cubic Mo6IrSi (321) surface (Pm-3)
functional: DFT-PBEsol
work function: 4.23 eV